Computed values

formula & space group & system & theory & remark & result \\
\hline
4H-silicon carbide & P63mc & boron-germanium pair (B_C–Ge_Si), 4H polytype, charge -1, on the C site with 4 Si at 1.89 Å and the Si site with 4 C at 1.89 to 1.90 Å, atom: Si with 1 B at 1.90 Å and 3 C at 1.90 to 1.91 Å, 1.9 Å from the defect & r²SCAN & - & Bader charge of Si (ground state) 2.60 e; change in the Bader charge of Si (from the perfect crystal) -0.16 e \\
fluorinated monoclinic HfO2(001) surface with 7.6 bridging F atoms per nm² & - & Si atom (in H6NSi2; bonded to 3 H and N; one of 2 alike) of reacted trisilylamine (split into H6NSi2 (on Hf) and SiH3 (on O)), coverage 0.95 per nm² & r²SCAN on r²SCAN+rVV10 geometries & one of several forms of this termination; the surface is metastable, as it has a lower form; other products may be lower & Bader charge of Si (ground state) 2.73 e; Bader charge of Si (with the core hole, counting its charge) 2.10 e; adsorbate's gain of Bader electrons with the core hole (which overstates the charge transfer) 0.18 \\
zinc-blende Si0.5Ge0.5 & F-43m & ruthenium at the silicon position (Ru_Si), an ordered alloy, charge 0, atom: Si with 4 Ge at 2.40 to 2.41 Å, 3.9 Å from the defect & r²SCAN & metastable, as the same atoms form a lower defect & Bader charge of Si (ground state) 0.33 e; change in the Bader charge of Si (from the perfect crystal) -0.02 e \\